| formula | space group | system | method | remark | result |
|---|---|---|---|---|---|
| monoclinic Zr₅GaSn₂ | #15 | neutral antisite Zr on the Sn sublattice, 32-atom cell | r2SCAN+SOC | - | N(E) within ~0.4 eV of EF 0.876 states/eV per atom |
| HfPt7 | I4/mmm | (100) surface, 7.9 Å film | hybrid DFT (HSE06) | - | N(E) within ~0.2 eV of EF 0.611 states/eV per atom |
| orthorhombic KNa₂P | #59 | - | DFT (PBEsol) | - | ΔEf -0.3 eV per atom |
| cubic TaRuCoGa(110) surface | #216 | 6.4 Å film | DFT (PBEsol) | - | total magnetic moment per atom 0.0 μ_B/atom |
| orthorhombic LaRhSn₂(001) surface | #63 | 9.2 Å film | r2SCAN+SOC | - | N(E) within ~0.2 eV of EF 0.659 states/eV per atom |
| monoclinic ordered Ga₂.₅Al₀.₅NP₂ | #8 | neutral missing N atom (site 1 of 2), 36-atom cell | DFT (PBEsol) | - | calculated highest occupied to lowest unoccupied eigenvalue gap 0.000 eV; calculated max. energy gap near EF 0.214 eV |
| hexagonal Ta₂Nb₄VN₇ | #187 | Hf-on-Ta substitution, 16.7% Hf | r2SCAN+D3(BJ) | doubtful | total spin moment ms of the cell 0.200 μ_B; highest spin moment of any atom 0.024 μ_B |
| orthorhombic Ti₅VGa₆(001) surface | #71 | 11.7 Å film | r2SCAN+D3(BJ)-ATM | - | surface formation energy 1.7 J/m² |